Calculated properties

Within HSE06-D3(BJ)//r2SCAN+rVV10, the reaction Al(Me2amd)* + 2 F* → Al vacancy + AlF2(Me2amd)(g) (Me2amd = N,N'-dimethylacetamidinate) at a top Al atom (originally bonded to 2 O and 2 F) on amorphous Al2O3 with 7.2 F per nm² (1.11 nm² cell) (remark: not checked against measurements; one patch of a glass that a learned potential made; the surface is metastable, as it has a lower form) is found to have an energy to desorb the etch product of 3.14 eV.

Within HSE06-D3(BJ)//r2SCAN+rVV10, the reaction Ga(NH3)2* + 3 F* → Ga vacancy + GaF3(NH3)2(g) at a top Ga atom (originally bonded to 3 F and 2 O) on fluorinated β-Ga2O3(010), with 11.6 F per nm² (1.37 nm² cell) (remark: not checked against measurements; a state may be metastable; the surface is metastable, as it has a lower form) is found to have an energy to desorb the etch product of 4.27 eV.

Within rev-vdW-DF2//r2SCAN+rVV10, the reaction Al(NMe2)3* → Al(NMe2)3(g) at the added Al atom (originally bonded to 5 F) on α-AlF<sub>3</sub>(01-12) with one extra AlF<sub>3</sub> formula unit (1.92 nm² cell) (remark: not checked against measurements) is found to have an energy to desorb the etch product of 3.52 eV.

The reaction NiI* + Cl* → Ni vacancy + NiClI(g) at a top Ni atom (originally bonded to 5 Cl) on (10-14)-oriented NiCl<sub>2</sub> surface (1.44 nm² cell) was studied in rev-vdW-DF2//r2SCAN+rVV10 (remark: not checked against measurements), where its energy to desorb the etch product equals 2.74 eV.

Within HSE06-D3(BJ)//r2SCAN+rVV10, the reaction La(CO)2* + 3 Cl* → La vacancy + LaCl3(CO)2(g) at a top La atom (originally bonded to 8 Cl) on (10-10)-oriented LaCl<sub>3</sub> surface (1.96 nm² cell) (remark: not checked against measurements; a state may be metastable) is found to have an energy to desorb the etch product of 4.75 eV.

Within rev-vdW-DF2//r2SCAN+rVV10, the reaction Hf(NMe2)* + 3 F* → Hf vacancy + HfF3(NMe2)(g) at a top Hf atom (originally bonded to already come out onto the surface, 6.3 Å from its site, and has 6 F) on fluorinated m-HfO<sub>2</sub>(-111) with 18.3 F/nm² (in a rebuilt form of the surface, 1.31 nm² cell) (remark: not checked against measurements; the surface has many rebuilt forms, and lower ones may exist; the surface is metastable, as it has a lower form) is found to have an energy to desorb the etch product of 2.40 eV.

Within ωB97M-V//r2SCAN+rVV10, the reaction Zr(PMe3)* + 4 F* → Zr vacancy + ZrF4(PMe3)(g) at a top Zr atom (originally bonded to 6 F) on β-ZrF4(100) (1.54 nm² cell) (remark: not checked against measurements) is found to have an energy to desorb the etch product of 4.23 eV.

The reaction Sc(HCOO)2* + F* → Sc vacancy + ScF(HCOO)2(g) at a top Sc atom (originally bonded to 5 F) on ScF<sub>3</sub>(100) at its fivefold site (1.62 nm² cell) was studied in ωB97M-V//r2SCAN+rVV10 (remark: not checked against measurements; a state may be metastable; the vacancy's form may be peculiar to r2SCAN+rVV10), where its energy to desorb the etch product equals 5.99 eV.

Within RPBE//r2SCAN+rVV10, the reaction ZnI* + F* → Zn vacancy + ZnFI(g) at a top Zn atom (originally bonded to 4 F and 1 O) on F-terminated wurtzite ZnO(10-10) with 11.9 F/nm² (1.34 nm² cell) (remark: not checked against measurements; the surface is metastable, as it has a lower form) is found to have an energy to desorb the etch product of 1.04 eV.

The reaction Zr(acac)4* → Zr vacancy + Zr(acac)4(g) at a top Zr atom (originally bonded to already come out onto the surface, 6.4 Å from its site, and has 6 F) on fluorinated m-ZrO<sub>2</sub>(-111) with 18.0 F/nm² (in a rebuilt form of the surface, 1.33 nm² cell) was studied in RPBE//r2SCAN+rVV10 (remark: not checked against measurements; a state may be metastable; crowded by its periodic images; includes a rearrangement of the surface; the surface has many rebuilt forms, and lower ones may exist; the surface is metastable, as it has a lower form), where its energy to desorb the etch product equals -0.85 eV.

Within RPBE//r2SCAN+rVV10, the reaction Y(HCOO)* + 2 F* → Y vacancy + YF2(HCOO)(g) at a top Y atom (originally bonded to 8 F) on (010)-oriented YF<sub>3</sub> surface (1.66 nm² cell) (remark: not checked against measurements) is found to have an energy to desorb the etch product of 2.87 eV.

The reaction HfI* + 3 F* → Hf vacancy + HfF3I(g) at a top Hf atom (originally bonded to 6 F) on amorphous HfF<sub>4</sub> model (1.39 nm² cell) was studied in rev-vdW-DF2//r2SCAN+rVV10 (remark: not checked against measurements; one site of one small amorphous model), where its energy to desorb the etch product equals 2.22 eV.